DFT (PBEsol) gives Pd3CuIn2 in P4/mmm, #123 (remark: without LO-TO splitting) a maximum zone-center phonon frequency (no LO-TO splitting) of 189 1/cm.
PET-OMat-S (machine-learned potential) gives In3AlSb2As2 in R3m an elastic constant C44 of 19.67 GPa, a VRH Poisson's ratio of 0.292, an empirically predicted hardness HV of 3.183 GPa, a polycrystalline P-wave velocity of 3.765 km s⁻¹, a polycrystalline shear wave velocity of 2.040 km s⁻¹ and a Debye characteristic temperature from elastic data of 214.9 K.
MACE-MPA-0 (machine-learned potential) predicts that NbTi2C2N in P3m1 (remark: without LO-TO splitting) has a maximum zone-center phonon frequency (no LO-TO splitting) of 659 1/cm.
DFT (r2SCAN) predicts that SrCa2LaNi in P4/mmm, #123 has a DOS within ~0.4 eV of EF of 0.860 states/eV per atom.
DFT (PBEsol) predicts that B3AlSb4 in Pm, #6 has an average volume per atom of 20.4 Å^3/atom.
hybrid DFT (HSE06) predicts that MgScCu2 in P63/mmc, #194 (on the lattice of MgLaCu2) has a calculated Eg of 0.00 eV.
vdW-DF-cx predicts that Na2Li2BaP2 in R-3m has a conduction-band effective mass of 0.37 m_e.
SCAN gives LaTiAs in P4/nmm, #129 a heat of formation of -1.04 eV per atom.
HISS predicts that MgBeZnSe3 in P3m1 (+3.6% shear strain between [1-100] and [0001]) has a calculated Eg of 3.64 eV.
hybrid DFT (HSE06) predicts that ordered In0.5Al0.5P0.25Sb0.5As0.25 in C2, #5 has a calculated Eg of 1.52 eV.
PET-MAD-S 1.6 (machine-learned potential) predicts that Li3F2Cl in P-3m1, #164 has a heat of formation of -2.69 eV per atom.
MACE-MPA-0 (machine-learned potential) predicts that SrLaNb2O6 in I-42m has a heat of formation of -2.92 eV per atom.
DFT-LDA predicts that Mg2ZnC3N6 in C2/m, #12 has an average volume per atom of 10.4 Å^3/atom.
GW (G0W0 from PBEsol) predicts that aluminum monotelluride in R-3m, #166 (-0.75% biaxial strain in the (0001) plane) has a calculated Eg of 1.68 eV.
PET-OMAD-S (machine-learned potential) predicts that GaAl2As3 in C2221, #20 has a Debye characteristic temperature from elastic data of 344.2 K.
DFT (r2SCAN) predicts that Sn5GeSi4C2 in Cm (+1% biaxial strain in the (001) plane) has a strain energy per atom of 2.543 meV atom⁻¹ and a mean in-plane normal stress in the tension-positive convention of 1.836 GPa.
PET-OMAD-S (machine-learned potential) gives In4As3Bi in Amm2, #38 (remark: without LO-TO splitting) a maximum zone-center phonon frequency (no LO-TO splitting) of 208 1/cm.
HSE06@PBE predicts that GaAlN2 in P3m1 (at 3 GPa) has a calculated smallest direct gap of 4.349 eV.
DFT-LDA predicts that EuAg2GaGe in I4mm, #107 has a DOS within ~0.2 eV of EF of 1.179 states/eV per atom, a spin polarisation of the electronic states near the Fermi level of 64.88 % and a largest atomic spin magnetic moment of 6.634 μB.
DFT (PBEsol) predicts that Ca3SeSi2C in Cmmm, #65 has a DOS within ~0.4 eV of EF of 0.261 states/eV per atom and a highest Gamma-point phonon wavenumber of the calculated cell of 1035 1/cm.
LAK predicts that TiGaAl in P4/nmm (remark: doubtful: it includes the strain energy of another functional's geometry) has a heat of formation of -0.34 eV per atom.
DFT (r2SCAN) predicts that Au3AgZn4 in R-3m, #166 (remark: without LO-TO splitting) has a maximum zone-center phonon frequency (no LO-TO splitting) of 159 1/cm.
DFT (PBEsol) gives CuPtAgAl in F-43m, #216 an average volume per atom of 14.4 Å^3/atom.
DFT (PBEsol) gives Na2YBiTe4 in P2/m, #10 (+2% biaxial strain in the (100) plane, other dimensions held) (remark: without LO-TO splitting) a maximum zone-center phonon frequency (no LO-TO splitting) of 165 1/cm.
PET-OMat-S (machine-learned potential) predicts that MgB2GeO6 in R-3 has a minimum optical phonon frequency ω_min at the Γ point (imaginary modes negative) of 254.9 1/cm, an orientation-averaged phonon thermal conductivity at 300 K of 13.66 W m⁻¹ K⁻¹, a lattice thermal conductivity perpendicular to the c axis at 300 K of 15.52 W m⁻¹ K⁻¹, a κL along the c axis at 300 K of 9.939 W m⁻¹ K⁻¹ and a κl,avg (300 K, no isotope scattering) of 14.26 W m⁻¹ K⁻¹.
evGW0@r2SCAN predicts that NaFeO6I in P312, #149 has a calculated Eg of 2.31 eV.
PET-MAD-S 1.6 (machine-learned potential) gives Bi2O2Te in I4/mmm (+3% uniaxial strain along [001]) an average volume per atom of 20.7 Å^3/atom.
DFT (PBEsol) gives RuIrGe2 in Pmc21, #26 a minimum optical phonon frequency ω_min at the Γ point (imaginary modes negative) of 95.00 1/cm, a total EPC strength λ of 0.379 and a 300 K electron mean free path of 4.711 nm.
WC gives CoZn3 in I4/mmm, #139 (on the lattice of CoPt3) a total magnetic moment per atom of 0.22 μ_B/atom.
HSEsol gives NaAlVO4 in I-4 a largest atomic spin magnetic moment of 0.777 μB.
AM05 gives ordered Cs0.2K0.4Rb0.4F in C2/m, #12 (remark: doubtful: it includes the strain energy of another functional's geometry) a heat of formation of -2.61 eV per atom.
hybrid DFT (HSE06) gives AuAg2In in I-4m2, #119 an average volume per atom of 18.6 Å^3/atom.